Simulation summary

At the PBEsol level, O3-NaRhO2 (+1.5% biaxial strain in (0001), no Poisson relaxation) shows a mean distance to the nearest neighbour of 2.156 Å, a shortest distance from Na to its first shell of neighbours of 2.407 Å and a longest distance from Na to its first shell of neighbours of 2.407 Å.

At the PBE+D3(BJ) level, trigonal VPbSSe3 (P3m1, #156) (in the VSnSSe3 lattice) shows a mean distance to the nearest neighbour of 2.607 Å and a mean distance from the Pb site to its 6 nearest neighbours of 2.702 Å.

At the PBE level, an atomically thin sheet of BiSb3Se6 shows a mean distance to the nearest neighbour of 2.821 Å, a height between the outermost atoms of 6.968 Å, a lattice constant a of 4.090 Å, a lattice constant b of 7.115 Å and a mean distance from the Se site to its first shell of neighbours of 2.939 Å.

At the PBEsol level, In2Ga3AlSb6 (Pmm2) (+2.4% biaxial strain in the (100) plane, other dimensions held) shows a mean distance to the nearest neighbour of 2.729 Å, a shortest distance from In to its first shell of neighbours of 2.831 Å and a longest distance from In to its first shell of neighbours of 2.851 Å.